First-principles data

GFN1-xTB (tight binding) run on AgBr3 (R-3m) (remark: without LO-TO splitting) finished: highest Γ-point phonon frequency = 201 cm-1
PET-OMat-S (machine-learned potential) run on BaSr3Li4Sb4 (C2/m) (remark: without LO-TO splitting) finished: highest Γ-point phonon frequency = 369 cm-1
HISS run on TaGeSe2 (P-6m2) (remark: without LO-TO splitting) finished: highest Γ-point phonon frequency = 301 cm-1
r²SCAN run on K2CaMgP2 (P-4m2) (remark: without LO-TO splitting) finished: highest Γ-point phonon frequency = 311 cm-1
r²SCAN run on intermetallic PdLiIn2 (Fm-3m) (remark: without LO-TO splitting) finished: highest Γ-point phonon frequency = 309 cm-1
GGA-PBEsol run on GeSi7 (P-4m2), +1.5% biaxial strain in the (001) plane (remark: without LO-TO splitting) finished: highest Γ-point phonon frequency = 491 cm-1
PET-OMat-S (machine-learned potential) run on intermetallic YNi4In (F-43m) (remark: without LO-TO splitting) finished: highest Γ-point phonon frequency = 291 cm-1
r²SCAN run on intermetallic Sc3NiCu2 (Cmmm) (remark: without LO-TO splitting) finished: highest Γ-point phonon frequency = 243 cm-1
r²SCAN run on ω-Fe (P6/mmm) (remark: without LO-TO splitting) finished: highest Γ-point phonon frequency = 277 cm-1
LDA run on ordered Zn0.5Hg0.5Se (P3m1) (remark: without LO-TO splitting) finished: highest Γ-point phonon frequency = 230 cm-1
PET-OMat-S (machine-learned potential) run on NaMoTl2F6 (Fm-3m), +2% biaxial strain in the (111) plane, other dimensions held (remark: without LO-TO splitting) finished: highest Γ-point phonon frequency = 476 cm-1
r2SCAN+D3(BJ) run on Y2S2BrI (Pmm2) (remark: without LO-TO splitting) finished: highest Γ-point phonon frequency = 314 cm-1